Simulation summary

| crystal | space group | system | method | remark | result |
|---|---|---|---|---|---|
| self-trapped hole center in a-Ga2O3 (peroxide configuration, q = +2) | - | avg. of sites at the VB top | HISS | a learned potential made the glass; not checked against measurements, and a related check on crystals missed | (0/2+) level's depth below the conduction band minimum 2.89 eV; (0/2+) level relative to the valence band maximum 1.70 eV |
| a-GaZnO (Ga:Zn = 1:1) | - | O atom (bonded to 1 Ga and 3 Zn; 3.01 Å from the defect) at an O vacancy holding one H (charge +1; as H on metal; the missing O was bonded to 1 Ga and 3 Zn; nearest metals Zn at 1.7 Å, Zn at 1.8 Å, Zn at 2.6 Å, Ga at 3.2 Å and Ga at 3.2 Å) | HSE06 on r2SCAN geometries | such values missed their lab check; a learned potential made the glass; includes a lasting rearrangement of the glass | C_Q (e²qQ/h) of ¹⁷O -2.26 MHz |
| gas-phase reaction TaF4(OiPr) → TaF4 + OiPr | - | - | ωB97M(2)//PBE0-D3(BJ) | not checked against measurements | ΔH_diss(298 K) of the bond 460.0 kJ/mol |
| a-InGaO (In:Ga = 1:2) | - | O atom (bonded to 1 In and 2 Ga; 2.85 Å from the defect) at an O vacancy (charge +2; the missing O was bonded to 4 Ga; nearest metals Ga at 2.1 Å, Ga at 2.1 Å, Ga at 2.1 Å, Ga at 2.2 Å and Ga at 3.3 Å) | LAK on r2SCAN geometries | such values missed their lab check; a learned potential made the glass; the sign means little, as η is near 1 | C_Q (e²qQ/h) of ¹⁷O 4.44 MHz |
| loss of one I atom from adsorbed SiHI2 to the surface, forming SiHI* and I*, on Si-terminated NbSi2(10-12) | - | - | harmonic transition-state theory on r2SCAN+rVV10//rev-vdW-DF2 | the same calculation in rev-vdW-DF2 missed its lab check on barriers; no saddle, as the path falls straight to the products | log10 of the rate constant of the forward reaction in s⁻¹ at 200 °C 12.7; log10 of the rate constant of the forward reaction in s⁻¹ at 300 °C 12.6; log10 of the rate constant of the forward reaction in s⁻¹ at 400 °C 12.5; base-10 logarithm of the per-site reverse rate constant in s⁻¹ at 300 °C and unit coverages 4.4 |
| initially bare TiN(100), after replacing 1.4 N per nm² by 3 F each | - | reaction N(surface) + 3 HF(g) → 3 F(surface) + NH3(g), 0.71 nm² cell | r2SCAN+rVV10 | not checked against measurements | cumulative average reaction energy up to this coverage, starting from zero -3.57 eV |
| gas-phase dissociation Nb(NtBu)Br2 → Nb(NtBu)Br + Br | - | - | ωB97M-V//ωB97X-D3(BJ) | not checked against measurements | ΔE_diss(0 K) 4.23 eV |
| tetragonal (P42/nmc) ZrO2 co-doped with Y on 6.25% and Ti on 3.12% of the cation sites, with compensating vacancies on 1.56% of the O sites | - | zero external stress, random alloy modelled by one Zr29Y2TiO63 SQS | PBEsol | not checked against measurements | calculated E_gap (counting any defect levels) 3.60 eV |
| (110) MgO/BeO superlattice in the rock-salt structure | - | 5 and 1 cation planes in turn, stress-free, space group Pm, pseudocubic axes a ≤ b | PBEsol | not checked against measurements | average Mg polar off-centering along a 0.018 Å; average polar shift of Mg in the b direction 0.018 Å; mean Mg polar displacement ⟨uc⟩ 0.076 Å; formal-charge ionic polarization 34.7 μC cm⁻² |
| reaction Al(Me-amd)Cl2* → AlCl2* + Me-amd* on Al-terminated RuAl(100) | - | Me-amd: N,N'-dimethylacetamidinate | rev-vdW-DF2 | this method missed its lab check | ETS − EIS, with the adsorbed reactant as initial state 1.50 eV; transition-state energy referenced to the vapour-phase reactant -0.87 eV |
| electron-impact cracking of Co(SiH3)(CO)2 gas to Co(SiH3)(CO)⁺ + CO + 2e⁻ | - | - | CCSD(T)//ωB97X-D3(BJ) | not checked against measurements; a ground state's spin is unsure | thermodynamic energy threshold E_thr at 0 K 8.40 eV |
| clean monoclinic WO3(001) | - | ordered monolayer of the sulfonic acid C6H6O3S (R-SO3H → RSO3* + H*, R = phenyl, H* on a surface anion), surface density 1.84 molecules per nm², 1 in each cell | r2SCAN+rVV10 on rev-vdW-DF2 geometries | this kind of calculation missed its lab check; such changes were mostly too negative; protons moved, so the layer isn't quite the equation's product | change in work function after coating, taken as the vacuum-level step with band bending neglected -1.45 eV |
| H interstitial near the Si4O5N2–Si(001) interface | - | depth 0.9 Å in Si (interface 1), bonded to 1 N in charge state +1 and to 1 Si in charge state -1 | HSE06 | one site in one model; shallow levels aren't counted; its depth differs with its charge | most stable defect charge state with the Fermi energy at the top of the silicon valence band 1 e; stable charge state at the Si CBM -1 e |
| (2×2)-O/Ru(0001) with 1/4 ML of O at hcp sites | - | reaction HfCl4 → HfCl3* + Cl*, 10 Pa gas pressure, 1.01 nm² cell | transition-state theory on r2SCAN+rVV10 | this method missed its lab check on sticking probabilities | Arrhenius activation energy referenced to the adsorbed state at 250 °C 0.51 eV; log10 of the forward prefactor in s⁻¹ at 250 °C, with the adsorbed state as the initial state 12.8; log10(k/s⁻¹) from the adsorbed state at 250 °C 7.9; log10(k_rev/s⁻¹) at 250 °C 8.7; lg(rf / s⁻¹) per site, reverse reaction excluded, T = 250 °C 4.1 |
| gas-phase reaction BMe2Ph → BMe2 + Ph | - | - | ωB97M-V//PBE0-D3(BJ) | not checked against measurements | ΔH_diss(298 K) of the bond 492.8 kJ/mol; Gibbs free energy of reaction at 298 K and 1 bar 437 kJ/mol; Gibbs free energy of reaction at 500 K and 1 bar 398 kJ/mol; Gibbs free energy of reaction at 700 K and 1 bar 358 kJ/mol |
| Pca2₁ ZrO2 with La on 12.5% and Ta on 12.5% of the cation sites | - | zero external stress, random alloy modelled by one Zr24La4Ta4O64 SQS | r2SCAN+rVV10 | not checked against measurements; the polar phase is strongly distorted; uncertain, as one strain is very soft | isotropic aggregate bulk modulus, (KV + KR)/2 148 GPa; Hill-averaged shear modulus 49 GPa |
| formation of [PbCl(H2O)3]⁺ from [Pb(H2O)6]²⁺ and Cl⁻ in aqueous solution with release of 3 H2O | - | - | ωB97M-V/SMD//B3LYP-D4 with 12 explicit outer waters | this method missed its lab check; the method's mean absolute error on like measurements is 1.8 log units | log10 of the association constant at 25 °C 2.3; standard Gibbs free energy of reaction at 25 °C -12.9 kJ/mol |
| bilayer-stepped 4H-SiC(0001):H surface | - | reaction SiHCl(g) + H* → SiH2Cl* (insertion in a surface bond) at a surface C atom at a step's edge, 2.62 nm² surface cell | ωB97M-V//r2SCAN+rVV10 | not checked against measurements | E_ads before reaction (negative = bound) -0.56 eV; E_rxn (product vs. separated reactants) -1.84 eV |
| Cu | Fm-3m | Mo-P pair (Mo on Cu's site and P on Cu's site), 108-site supercell, 4.46 Å apart, on lattice sites 4.37 Å apart, sharing 2 host neighbours | r2SCAN | this method missed its lab check on indium's pairs in Cu and Ag | E_bind (> 0 attractive, < 0 repulsive) 0.074 eV |
| the reaction Rh(MeCp)* + O* → Rh(cyclo[C(CH2)CHCHCHCH])* + OH* on Rh(111) | - | - | optB88-vdW//rev-vdW-DF2 | this method puts whole depositions too far uphill | ΔE_rxn (species adsorbed separately) 0.18 eV |
| HCl adsorbed on Al/Sc-terminated Al3Sc(111) precovered with 8.6 Cl per nm² | - | 1.16 nm² cell | RPBE//rev-vdW-DF2 | the same calculation in rev-vdW-DF2 missed its lab check on clean surfaces; an adsorbed state may be short-lived; it binds differently on the clean surface | adsorption energy penalty vs. the clean surface (positive = weaker binding) 0.21 eV |
| amorphous In-Zn oxide (In:Zn = 1:2) | - | O atom (bonded to 1 In and 3 Zn at 1.95 to 2.25 Å), defect-free, quenched sample 1 | LAK on r2SCAN geometries | such values missed their lab check; a learned potential made the glass | C_Q (e²qQ/h) of ¹⁷O -3.25 MHz |
| hydroxylated m-HfO2(-111) with 2.3 terminal OH, 2.3 bridging OH and 2.3 H2O per nm² | - | surface O atom (bonded to H and Hf; accepting 2 H bonds from O; 0.3 Å below the surface's top heavy atom; one of 3 alike) | PBEsol ΔSCF on r2SCAN+rVV10 geometries | its lab check passed, but had no case like this | O 1s XPS binding energy on the vacuum scale with single-line experimental calibration 536.02 eV; O 1s binding energy shift relative to the substrate peak 1.13 eV |
| lone Ru adatom on the Al-alloyed Mo(110) surface, with Al in 25% of top-layer sites | - | - | RPBE | not checked against measurements; the added element's arrangement is assumed | surface migration energy by the hopping mechanism, easiest direction 0.885 eV |